Calculated properties

Pd2CuSn (space group P4/mmm)
functional: r2SCAN+SOC
near-Fermi-level density of states (DOS, window half-width ≈ 0.4 eV): 0.457 states/eV per atom

Pd₄In₃ (space group No. 148), Zn on the In site, 1 in 12
functional: BEEF-vdW
remark: doubtful: it includes the strain energy of another functional's geometry
energy of substitution: 0.08 eV

Y2Cu2O5 (space group C2/m), (100) surface, 22.9 Å film
functional: DFT-PBEsol
work function Φ: 4.99 eV

Mg₃HfTi₂N₆ (space group No. 12)
functional: DFT-HSE06
calculated bandgap: 1.54 eV